Simulation summary

Formula & Space group & Theory & Remark & Result \\
\hline
Ba1 Cu1 Er1 Se3 & Cmcm & r²SCAN+rVV10 & - & mean Bader basin volume (Ba) 26.3 Å³; mean Bader basin volume (Er) 15.2 Å³; mean Bader basin volume (Cu) 14.3 Å³; mean Bader basin volume (Se) 31.5 Å³ \\
stishovite (SiO2) & P42/mnm & r2SCAN & - & electron density of states mass 0.45 m_e; effective density of conduction states at 300 K 7.6e+18 per cm³; distance to the next conduction band 1.11 eV; hole mass 1.3 m_e; hole density of states mass 1.3 m_e; effective density of valence states at 300 K 3.7e+19 per cm³ \\
B4 U1 W1 & Cmmm & r2SCAN & - & energy of formation -0.5 eV per atom \\
Ca1 Cs1 H4 Rb1 & I4mm & r2SCAN & - & field gradient Vzz (Cs) -1.55 ×10²¹ V/m²; field gradient's asymmetry (Cs) 0.00; quadrupole coupling size (Cs) 0.129 MHz; highest NQR line (Cs) 0.028 MHz; field gradient Vzz (Rb) -0.104 ×10²¹ V/m²; field gradient's asymmetry (Rb) 0.00 \\
F5 Fr2 K1 O1 Zr1 & I4mm & r2SCAN & - & nearest neighbours (Zr–O) 1.86 Å; nearest neighbours (Zr–F) 2.08 Å; nearest neighbours (K–F) 2.62 Å; nearest neighbours (Fr–F) 3.27 Å \\
Al3 Rh4 Sc1 & P4/mmm & r2SCAN & - & permittivity at 633 nm (ε1) 6.0; permittivity at 633 nm (ε2) 18 \\
Ce2 Pr1 S6 Tl3 & C2/m & r²SCAN+rVV10 & - & nearest neighbours (Ce–S) 2.86 Å; nearest neighbours (Pr–S) 2.87 Å; nearest neighbours (Tl–S) 3.24 Å \\
Cl4 Mn1 Ni1 & P2/m & HSE06 & - & calculated band gap 3.6 eV \\
C4 Ca2 Co5 & Fmmm & r2SCAN & - & mean Bader basin volume (Ca) 11.8 Å³; mean Bader basin volume (Co) 10.5 Å³; mean Bader basin volume (C) 10.3 Å³ \\
RbSr2CdF8 & Pmmm & r2SCAN & - & net moment 0.0 μB per atom \\
SrMgAu2Ge2 & P-3m1 & r2SCAN & metallic, and in good metals electrons carry most of the heat & electronic thermal conductivity by Wiedemann Franz at 300 K 17 W/(m K); bulk over shear modulus 2.14; longitudinal sound speed 3.72 km/s; transverse sound speed 1.99 km/s; mean sound speed 2.23 km/s; Debye temperature 240 K; minimum lattice thermal conductivity 0.56 W/(m K) \\
F7 Hf1 Mn1 Rb1 & Cmcm & r²SCAN+U shifted to the HSE06 gap & - & refractive index at 589 nm (along a) 1.51; refractive index at 589 nm (along b) 1.50; refractive index at 589 nm (along c) 1.50 \\
Ag1 Ce1 N1 Se1 & P4/nmm & r2SCAN & - & electron density of states mass 16 m_e; effective density of conduction states at 300 K 1.6e+21 per cm³; distance to the next conduction band 0.00 eV; hole mass 0.54 m_e; hole density of states mass 1.0 m_e; effective density of valence states at 300 K 2.5e+19 per cm³ \\
Ca3Cu3Si & C2/m & r2SCAN & - & electrons per atom (filled shells, Cu 3d) 9.8; band centre from the Fermi level (filled shells, Cu 3d) -3.19 eV; electrons per atom (filled shells, Si 3p) 3.9; band centre from the Fermi level (filled shells, Si 3p) -2.77 eV \\
F13 Hf2 Na5 & C2/m & r2SCAN & - & shear modulus 24.1 GPa; Young's modulus 62.5 GPa; Poisson ratio 0.30; density 4.55 g/cm³; hydrostatic bulk modulus 51.9 GPa; universal anisotropy index 0.78 \\
B2 La3 N3 Rh2 & I4/mmm & r2SCAN & - & mean interband ε2 from 800 to 2500 nm 3.5 \\